[r2SCAN molecular dynamics] rearranged form of bare β-Si3N4(0001), one impact of a neutral 15 eV Ar atom, incident along the normal, on a line that passes 1.78 Å from N 0.8 Å below the top and 0.46 Å from Si 1.9 Å below the top, slab at 0 K, depths below the host's highest atom, negative above it (remark: one trajectory, not a mean): distance of the incident particle from the nearest target atom 59.9 fs into the simulation = 2.57 Å, distance of the incident particle from the nearest target atom 76.7 fs into the simulation = 2.54 Å, distance of the incident particle from the nearest target atom 93.6 fs into the simulation = 2.74 Å, distance of the incident particle from the nearest target atom 107.6 fs into the simulation = 3.04 Å, distance of the incident particle from the nearest target atom 121.6 fs into the simulation = 3.27 Å, distance of the incident particle from the nearest target atom 135.7 fs into the simulation = 3.56 Å